Relaxed structures from a DFT study of Sn on Ga's site at the threading edge (a-type) dislocation in GaN (P63mc)

They can include metastable forms and reference structures, such as a clean host or a free molecule. Learned potentials proposed many of the starting structures, and made any amorphous part.

The defect in the dipole's cell (Ga339N340Sn, net moment 1 μB), relaxed in r2SCAN:
680
Lattice="27.1075 0 -0.0001 1.6682 27.6389 -0.0003 0 0 10.3674" pbc="T T T"
Ga 16.171 0.228 -0.001
Ga 19.527 0.174 0.004
Ga 22.911 0.276 0.005
Ga 12.757 0.442 0
Ga 26.307 0.439 0.003
Ga 2.593 0.599 0.002
Ga 5.979 0.713 0
Ga 9.348 0.651 0
Ga 17.874 2.912 0
Ga 21.187 2.915 0
Ga 24.531 3.016 0
Ga 7.675 3.451 -0.001
Ga 11.893 8.695 -0.001
Ga 24.135 14.086 -0.001
Ga 22.567 16.805 0
Ga 25.534 17.051 0.002
Ga 1.434 17.251 0.002
Ga 4.493 17.38 0
Ga 21.009 19.574 0.02
Ga 23.861 19.782 0.004
Ga 26.886 19.967 0.006
Ga 2.882 20.101 0.003
Ga 6.02 20.17 0
Ga 21.6 22.281 0.006
Ga 24.944 22.611 0.011
Ga 28.218 22.764 0.004
Ga 4.374 22.874 0.001
Ga 7.624 22.913 -0.001
Ga 19.505 25.042 0.004
Ga 22.967 25.149 0.007
Ga 26.384 25.354 0.006
Ga 2.644 25.506 0.003
Ga 5.985 25.614 0
Ga 9.303 25.62 -0.001
N 18.02 8.404 1.947
N 21.154 8.39 1.947
N 14.917 8.513 1.946
N 24.289 8.467 1.947
N 27.387 8.627 1.944
N 11.889 8.717 1.941
N 3.292 8.847 1.931
N 9.056 9.116 1.899
N 6.108 9.22 1.884
N 19.604 11.167 1.937
N 22.67 11.206 1.939
N 16.554 11.253 1.937
N 25.703 11.369 1.941
N 13.558 11.461 1.937
N 1.592 11.583 1.937
N 10.63 11.761 1.925
N 4.533 11.855 1.92
N 7.598 11.928 1.918
N 21.125 13.936 1.927
N 18.093 13.972 1.924
N 24.12 14.112 1.938
N 15.118 14.204 1.933
N 27.108 14.332 1.94
N 2.987 14.55 1.935
N 12.155 14.466 1.932
N 9.127 14.632 1.931
N 6.045 14.658 1.932
N 19.606 16.629 1.889
N 22.548 16.838 1.931
N 16.664 16.928 1.925
N 25.52 17.08 1.943
N 13.698 17.196 1.932
N 1.422 17.271 1.942
N 4.487 17.392 1.941
N 7.583 17.423 1.939
N 10.666 17.36 1.937
N 18.257 19.586 1.892
N 23.834 19.81 1.942
N 15.332 19.917 1.923
N 26.875 19.977 1.948
N 2.876 20.104 1.948
N 12.276 20.08 1.938
N 6.018 20.171 1.946
N 9.161 20.164 1.944
N 16.173 0.206 1.97
N 19.528 0.154 1.973
N 22.91 0.247 1.969
N 12.764 0.407 1.967
N 26.305 0.402 1.965
N 2.592 0.566 1.965
N 9.352 0.626 1.97
N 5.981 0.69 1.97
N 17.873 2.893 1.964
N 21.186 2.894 1.964
N 14.54 2.989 1.965
N 24.531 2.989 1.962
N 0.799 3.135 1.962
N 11.139 3.193 1.969
N 4.215 3.314 1.967
N 7.678 3.438 1.981
N 19.545 5.618 1.957
N 16.286 5.665 1.959
N 22.805 5.651 1.957
N 12.99 5.799 1.964
N 26.093 5.76 1.957
N 2.315 5.928 1.96
N 9.593 6.068 1.975
N 5.735 6.2 1.969
N 20.919 19.6 1.955
N 21.408 22.383 1.997
N 17.539 22.483 1.95
N 24.886 22.583 1.972
N 14.162 22.714 1.955
N 28.203 22.745 1.96
N 4.37 22.86 1.956
N 7.624 22.901 1.955
N 10.878 22.854 1.953
N 19.509 25.045 1.981
N 22.964 25.135 1.976
N 16.046 25.263 1.965
N 26.379 25.316 1.968
N 2.641 25.475 1.963
N 12.645 25.483 1.962
N 5.984 25.591 1.962
N 9.305 25.599 1.962
Ga 19.594 18.386 2.538
Sn 19.419 21.3 2.493
Ga 19.527 2.01 2.594
Ga 16.19 2.062 2.593
Ga 22.878 2.091 2.594
Ga 26.252 2.236 2.595
Ga 12.802 2.253 2.595
Ga 2.543 2.405 2.595
Ga 5.964 2.55 2.598
Ga 9.373 2.483 2.599
Ga 17.904 4.738 2.592
Ga 21.181 4.739 2.592
Ga 14.609 4.833 2.592
Ga 24.475 4.827 2.591
Ga 0.693 4.968 2.591
Ga 11.241 5.032 2.598
Ga 4.094 5.153 2.594
Ga 7.716 5.298 2.637
Ga 16.431 7.505 2.593
Ga 19.581 7.459 2.592
Ga 22.744 7.492 2.592
Ga 13.322 7.629 2.594
Ga 25.894 7.595 2.592
Ga 1.884 7.745 2.591
Ga 10.293 7.841 2.597
Ga 4.875 7.95 2.589
Ga 18.054 10.239 2.591
Ga 21.147 10.224 2.591
Ga 24.233 10.303 2.592
Ga 14.993 10.351 2.591
Ga 27.273 10.467 2.591
Ga 11.992 10.562 2.589
Ga 3.159 10.68 2.586
Ga 9.072 10.92 2.589
Ga 6.079 10.998 2.585
Ga 19.6 12.988 2.586
Ga 22.667 13.03 2.59
Ga 16.546 13.079 2.585
Ga 25.679 13.207 2.59
Ga 13.558 13.303 2.585
Ga 1.562 13.422 2.588
Ga 10.598 13.58 2.588
Ga 4.542 13.66 2.589
Ga 7.58 13.726 2.589
Ga 21.127 15.737 2.586
Ga 18.061 15.778 2.576
Ga 24.107 15.943 2.585
Ga 15.102 16.041 2.581
Ga 27.085 16.172 2.591
Ga 12.137 16.297 2.586
Ga 2.987 16.373 2.591
Ga 6.042 16.475 2.59
Ga 9.109 16.451 2.589
Ga 22.453 18.664 2.577
Ga 16.703 18.761 2.58
Ga 25.415 18.916 2.596
Ga 13.754 19.035 2.582
Ga 1.359 19.102 2.593
Ga 4.464 19.219 2.591
Ga 10.697 19.189 2.587
Ga 7.588 19.25 2.589
Ga 23.284 21.577 2.581
Ga 15.756 21.709 2.573
Ga 26.607 21.792 2.589
Ga 2.765 21.931 2.59
Ga 12.474 21.903 2.581
Ga 6.006 22.001 2.589
Ga 9.236 21.994 2.586
Ga 21.275 24.229 2.588
Ga 17.715 24.315 2.587
Ga 24.727 24.408 2.599
Ga 14.29 24.545 2.585
Ga 28.106 24.572 2.593
Ga 4.337 24.693 2.591
Ga 7.643 24.737 2.59
Ga 10.946 24.69 2.587
Ga 19.511 26.923 2.595
Ga 22.911 26.989 2.591
Ga 16.095 27.11 2.591
Ga 26.314 27.149 2.596
Ga 2.598 27.309 2.594
Ga 12.684 27.328 2.591
Ga 5.975 27.435 2.592
Ga 9.32 27.446 2.592
Ga 7.551 8.421 2.717
N 21.182 4.755 4.55
N 24.472 4.848 4.548
N 0.685 4.989 4.549
N 16.437 7.502 4.539
N 19.582 7.459 4.54
N 22.741 7.493 4.539
N 13.336 7.618 4.535
N 25.884 7.593 4.536
N 1.859 7.732 4.529
N 10.318 7.817 4.527
N 4.832 7.921 4.516
N 7.538 8.13 4.517
N 18.05 10.228 4.532
N 21.148 10.216 4.533
N 14.985 10.334 4.531
N 24.237 10.29 4.533
N 27.279 10.447 4.531
N 11.979 10.539 4.529
N 3.164 10.662 4.524
N 9.052 10.871 4.51
N 6.088 10.96 4.5
N 19.595 12.975 4.524
N 22.675 13.014 4.527
N 16.531 13.062 4.523
N 25.698 13.179 4.53
N 13.539 13.279 4.526
N 1.578 13.4 4.53
N 4.554 13.638 4.52
N 10.578 13.552 4.522
N 7.576 13.704 4.517
N 21.128 15.723 4.516
N 18.053 15.764 4.506
N 24.14 15.901 4.522
N 15.088 16.018 4.519
N 27.102 16.148 4.534
N 12.122 16.274 4.526
N 2.999 16.355 4.531
N 9.102 16.434 4.527
N 6.046 16.461 4.528
N 19.599 18.4 4.459
N 22.535 18.585 4.497
N 16.713 18.737 4.508
N 25.429 18.896 4.538
N 13.755 19.014 4.526
N 1.367 19.089 4.539
N 4.468 19.212 4.538
N 7.589 19.243 4.536
N 10.696 19.177 4.533
N 23.322 21.588 4.544
N 15.733 21.724 4.536
N 2.767 21.939 4.549
N 12.471 21.907 4.541
N 6.008 22.008 4.546
N 9.237 21.999 4.544
N 19.528 2.033 4.559
N 16.189 2.084 4.559
N 22.881 2.123 4.555
N 12.799 2.284 4.56
N 26.251 2.268 4.554
N 2.542 2.436 4.558
N 9.369 2.508 4.568
N 5.965 2.572 4.567
N 17.906 4.753 4.551
N 14.613 4.85 4.553
N 11.242 5.058 4.561
N 4.087 5.178 4.557
N 7.7 5.312 4.592
N 19.017 21.342 4.554
N 26.615 21.798 4.551
N 21.288 24.239 4.567
N 17.718 24.343 4.56
N 24.728 24.437 4.566
N 14.29 24.573 4.551
N 28.106 24.597 4.556
N 4.339 24.714 4.553
N 10.946 24.709 4.551
N 7.645 24.754 4.552
N 19.514 26.937 4.57
N 22.914 27.031 4.559
N 16.092 27.142 4.559
N 26.314 27.185 4.558
N 2.599 27.341 4.557
N 12.68 27.357 4.558
N 5.977 27.46 4.558
N 9.319 27.469 4.558
Ga 18.297 19.622 5.125
Ga 17.516 22.479 5.122
Ga 16.17 0.232 5.186
Ga 19.528 0.184 5.189
Ga 22.918 0.29 5.19
Ga 12.759 0.439 5.184
Ga 26.309 0.44 5.187
Ga 2.593 0.599 5.185
Ga 9.349 0.649 5.183
Ga 5.98 0.712 5.184
Ga 17.873 2.914 5.184
Ga 21.189 2.919 5.184
Ga 14.538 3.014 5.183
Ga 24.533 3.02 5.183
Ga 0.799 3.167 5.182
Ga 11.136 3.225 5.182
Ga 4.215 3.35 5.18
Ga 7.675 3.45 5.183
Ga 19.547 5.628 5.181
Ga 16.29 5.674 5.18
Ga 22.805 5.664 5.18
Ga 12.996 5.809 5.176
Ga 26.089 5.774 5.177
Ga 2.308 5.939 5.17
Ga 9.589 6.086 5.172
Ga 5.745 6.24 5.165
Ga 18.021 8.399 5.182
Ga 21.155 8.387 5.182
Ga 14.92 8.501 5.183
Ga 24.288 8.461 5.181
Ga 27.382 8.612 5.18
Ga 11.893 8.696 5.182
Ga 3.279 8.825 5.176
Ga 9.016 9.058 5.167
Ga 6.125 9.167 5.156
Ga 16.545 11.239 5.181
Ga 19.602 11.156 5.182
Ga 22.674 11.193 5.183
Ga 25.713 11.346 5.182
Ga 13.546 11.439 5.178
Ga 1.6 11.56 5.179
Ga 10.605 11.731 5.176
Ga 4.547 11.827 5.175
Ga 7.592 11.903 5.174
Ga 21.127 13.921 5.183
Ga 18.083 13.959 5.179
Ga 24.14 14.077 5.183
Ga 15.1 14.182 5.175
Ga 27.123 14.306 5.181
Ga 12.135 14.441 5.177
Ga 3.002 14.528 5.181
Ga 6.048 14.643 5.179
Ga 9.115 14.614 5.179
Ga 19.594 16.633 5.183
Ga 22.588 16.766 5.188
Ga 16.655 16.91 5.166
Ga 25.536 17.052 5.186
Ga 13.687 17.173 5.175
Ga 1.435 17.252 5.186
Ga 10.658 17.344 5.18
Ga 4.494 17.38 5.184
Ga 7.582 17.413 5.182
Ga 23.843 19.777 5.206
Ga 15.349 19.899 5.172
Ga 26.88 19.966 5.192
Ga 2.879 20.101 5.187
Ga 12.284 20.07 5.178
Ga 6.021 20.17 5.184
Ga 9.165 20.161 5.181
Ga 24.934 22.607 5.197
Ga 14.153 22.729 5.162
Ga 28.21 22.763 5.187
Ga 4.372 22.874 5.184
Ga 7.626 22.912 5.181
Ga 10.878 22.865 5.177
Ga 19.508 25.062 5.204
Ga 22.99 25.207 5.211
Ga 16.044 25.293 5.183
Ga 26.386 25.354 5.193
Ga 2.644 25.505 5.187
Ga 12.643 25.509 5.18
Ga 5.986 25.613 5.184
Ga 9.305 25.619 5.182
Ga 21.008 19.255 5.325
Ga 21.766 22.518 5.327
N 26.309 0.407 7.148
N 2.593 0.568 7.149
N 17.872 2.894 7.148
N 21.186 2.896 7.148
N 14.541 2.987 7.149
N 24.534 2.995 7.146
N 0.801 3.137 7.146
N 19.544 5.619 7.141
N 16.286 5.665 7.143
N 22.805 5.653 7.141
N 12.991 5.799 7.147
N 26.094 5.762 7.141
N 2.316 5.928 7.144
N 18.02 8.406 7.131
N 21.154 8.392 7.131
N 14.918 8.514 7.13
N 24.288 8.468 7.131
N 27.389 8.627 7.128
N 11.889 8.716 7.124
N 3.292 8.847 7.114
N 9.056 9.116 7.082
N 6.108 9.22 7.067
N 19.605 11.17 7.121
N 22.669 11.209 7.123
N 16.555 11.256 7.121
N 25.705 11.365 7.125
N 13.558 11.46 7.12
N 1.594 11.581 7.12
N 10.63 11.76 7.109
N 4.533 11.854 7.104
N 7.598 11.927 7.102
N 21.123 13.946 7.112
N 18.096 13.983 7.11
N 24.128 14.1 7.121
N 15.116 14.2 7.114
N 27.111 14.327 7.124
N 2.989 14.548 7.118
N 12.155 14.464 7.116
N 9.127 14.632 7.115
N 6.046 14.658 7.115
N 19.604 16.68 7.098
N 22.58 16.812 7.114
N 16.656 16.914 7.099
N 25.532 17.072 7.126
N 13.695 17.193 7.117
N 1.43 17.269 7.126
N 4.49 17.391 7.124
N 7.583 17.422 7.122
N 10.664 17.358 7.12
N 21.015 19.534 7.115
N 18.232 19.584 7.054
N 23.88 19.808 7.129
N 15.317 19.915 7.111
N 26.899 19.978 7.131
N 2.886 20.105 7.131
N 12.268 20.08 7.121
N 6.021 20.171 7.129
N 9.159 20.164 7.127
N 17.404 22.499 7.098
N 24.957 22.589 7.145
N 14.112 22.729 7.123
N 28.225 22.749 7.141
N 4.376 22.862 7.139
N 7.622 22.902 7.137
N 10.864 22.858 7.133
N 16.038 25.267 7.149
N 2.646 25.479 7.146
N 12.638 25.49 7.144
N 5.985 25.593 7.145
N 9.303 25.601 7.145
N 16.177 0.2 7.156
N 19.53 0.155 7.157
N 22.919 0.263 7.153
N 12.762 0.409 7.151
N 9.35 0.628 7.153
N 5.981 0.691 7.154
N 11.139 3.194 7.152
N 4.215 3.315 7.151
N 7.677 3.439 7.164
N 9.593 6.068 7.159
N 5.736 6.2 7.153
N 21.722 22.44 7.162
N 19.517 25.017 7.175
N 22.993 25.179 7.17
N 26.391 25.326 7.151
Ga 16.682 18.731 7.748
Ga 19.526 2.009 7.778
Ga 16.193 2.059 7.777
Ga 22.882 2.099 7.779
Ga 26.253 2.239 7.778
Ga 12.802 2.254 7.778
Ga 2.543 2.406 7.779
Ga 9.373 2.485 7.782
Ga 5.964 2.551 7.781
Ga 17.903 4.738 7.776
Ga 21.18 4.74 7.776
Ga 14.61 4.832 7.776
Ga 24.476 4.83 7.776
Ga 0.694 4.969 7.775
Ga 11.241 5.033 7.782
Ga 4.094 5.154 7.777
Ga 7.715 5.299 7.821
Ga 16.431 7.505 7.777
Ga 19.581 7.459 7.776
Ga 22.744 7.493 7.776
Ga 13.322 7.629 7.778
Ga 25.895 7.597 7.776
Ga 1.885 7.745 7.775
Ga 10.293 7.841 7.781
Ga 4.875 7.949 7.773
Ga 18.055 10.24 7.775
Ga 21.147 10.226 7.775
Ga 24.232 10.304 7.776
Ga 14.994 10.352 7.775
Ga 27.275 10.465 7.775
Ga 11.992 10.561 7.772
Ga 3.16 10.68 7.77
Ga 9.072 10.92 7.773
Ga 6.079 10.997 7.769
Ga 19.601 12.993 7.771
Ga 22.665 13.034 7.774
Ga 16.549 13.084 7.77
Ga 25.685 13.201 7.775
Ga 13.557 13.3 7.768
Ga 1.565 13.42 7.772
Ga 10.597 13.578 7.772
Ga 4.543 13.659 7.773
Ga 7.58 13.725 7.772
Ga 18.071 15.795 7.765
Ga 21.126 15.756 7.766
Ga 24.124 15.928 7.778
Ga 15.098 16.033 7.764
Ga 27.095 16.167 7.775
Ga 12.134 16.294 7.77
Ga 2.992 16.371 7.775
Ga 9.109 16.45 7.773
Ga 6.044 16.474 7.774
Ga 19.628 18.479 7.763
Ga 22.509 18.644 7.784
Ga 25.444 18.911 7.778
Ga 13.741 19.029 7.767
Ga 1.373 19.099 7.777
Ga 4.469 19.218 7.775
Ga 7.588 19.249 7.773
Ga 10.692 19.187 7.771
Ga 23.352 21.594 7.775
Ga 15.648 21.727 7.756
Ga 26.637 21.796 7.774
Ga 2.776 21.932 7.773
Ga 12.446 21.906 7.764
Ga 6.007 22.002 7.772
Ga 9.229 21.995 7.77
Ga 21.317 24.178 7.8
Ga 17.701 24.313 7.77
Ga 24.739 24.41 7.776
Ga 14.278 24.554 7.768
Ga 28.112 24.575 7.776
Ga 4.339 24.695 7.774
Ga 7.642 24.738 7.773
Ga 10.941 24.692 7.771
Ga 19.519 26.906 7.778
Ga 22.92 27.005 7.786
Ga 16.094 27.112 7.774
Ga 26.317 27.155 7.78
Ga 2.6 27.311 7.778
Ga 12.681 27.332 7.775
Ga 5.976 27.436 7.776
Ga 9.319 27.448 7.775
Ga 7.551 8.42 7.901
Ga 18.63 21.246 7.859
N 19.528 2.026 9.743
N 16.191 2.082 9.743
N 22.877 2.115 9.741
N 12.798 2.286 9.743
N 26.25 2.268 9.738
N 2.542 2.437 9.742
N 14.613 4.85 9.737
N 17.907 4.751 9.735
N 21.181 4.753 9.734
N 24.471 4.845 9.732
N 0.684 4.989 9.733
N 11.242 5.059 9.745
N 4.086 5.178 9.741
N 16.438 7.501 9.722
N 19.582 7.459 9.723
N 22.741 7.493 9.723
N 13.336 7.618 9.719
N 25.883 7.592 9.72
N 1.859 7.732 9.713
N 10.318 7.817 9.711
N 4.832 7.921 9.7
N 7.537 8.13 9.7
N 18.051 10.229 9.716
N 21.147 10.217 9.717
N 14.986 10.335 9.715
N 24.236 10.292 9.717
N 27.277 10.448 9.716
N 11.979 10.538 9.713
N 3.164 10.661 9.708
N 9.052 10.871 9.694
N 6.088 10.96 9.684
N 19.597 12.979 9.708
N 22.673 13.017 9.711
N 16.536 13.068 9.707
N 25.694 13.183 9.715
N 13.537 13.276 9.71
N 1.577 13.399 9.714
N 4.554 13.637 9.704
N 10.577 13.551 9.706
N 7.575 13.703 9.701
N 21.131 15.732 9.693
N 18.064 15.782 9.694
N 24.127 15.912 9.715
N 15.083 16.009 9.704
N 27.102 16.146 9.718
N 12.119 16.272 9.71
N 2.999 16.354 9.715
N 9.101 16.433 9.711
N 6.045 16.46 9.712
N 19.629 18.462 9.676
N 22.517 18.611 9.712
N 16.678 18.711 9.679
N 25.444 18.889 9.722
N 13.74 19.011 9.71
N 1.372 19.088 9.725
N 4.47 19.211 9.722
N 7.587 19.243 9.72
N 10.69 19.176 9.716
N 18.767 21.321 9.717
N 15.667 21.731 9.723
N 26.635 21.8 9.741
N 2.773 21.939 9.734
N 12.45 21.909 9.726
N 6.008 22.008 9.73
N 9.231 21.999 9.728
N 17.694 24.347 9.739
N 24.735 24.438 9.746
N 14.279 24.576 9.736
N 28.108 24.599 9.74
N 4.339 24.715 9.737
N 10.942 24.71 9.735
N 7.643 24.755 9.735
N 16.088 27.148 9.742
N 26.315 27.186 9.743
N 2.599 27.342 9.741
N 12.677 27.361 9.742
N 5.977 27.461 9.742
N 9.318 27.47 9.742
N 9.368 2.51 9.752
N 5.965 2.573 9.751
N 7.699 5.312 9.776
N 23.408 21.595 9.75
N 21.278 24.161 9.774
N 19.515 26.925 9.752
N 22.906 27.004 9.754
Ga 5.744 6.24 10.349
Ga 6.125 9.167 10.34
Ga 19.615 16.679 10.339
Ga 18.243 19.575 10.342
Ga 14.539 3.013 10.366
Ga 0.798 3.167 10.366
Ga 11.135 3.226 10.366
Ga 4.214 3.35 10.364
Ga 19.547 5.628 10.365
Ga 16.291 5.674 10.363
Ga 22.804 5.663 10.364
Ga 12.996 5.809 10.36
Ga 26.088 5.773 10.361
Ga 2.307 5.939 10.354
Ga 9.588 6.086 10.355
Ga 18.022 8.4 10.366
Ga 21.155 8.388 10.365
Ga 14.921 8.501 10.366
Ga 24.287 8.462 10.365
Ga 27.381 8.612 10.364
Ga 3.279 8.825 10.36
Ga 9.016 9.058 10.35
Ga 16.547 11.242 10.364
Ga 19.603 11.159 10.365
Ga 22.673 11.196 10.366
Ga 25.711 11.349 10.366
Ga 13.545 11.437 10.363
Ga 1.599 11.56 10.363
Ga 10.605 11.73 10.359
Ga 4.547 11.827 10.359
Ga 7.592 11.902 10.358
Ga 21.126 13.932 10.362
Ga 18.089 13.972 10.359
Ga 15.099 14.178 10.36
Ga 27.122 14.306 10.365
Ga 12.134 14.44 10.361
Ga 3.001 14.527 10.365
Ga 6.048 14.642 10.363
Ga 9.115 14.614 10.363
Ga 16.646 16.899 10.357
Ga 13.684 17.17 10.359
Ga 10.656 17.343 10.364
Ga 7.581 17.413 10.366
Ga 15.331 19.897 10.352
Ga 12.274 20.07 10.363
Ga 9.161 20.161 10.366
Ga 17.418 22.506 10.362
Ga 14.122 22.734 10.364
Ga 10.868 22.867 10.364
Ga 16.034 25.302 10.364
Ga 12.638 25.513 10.365
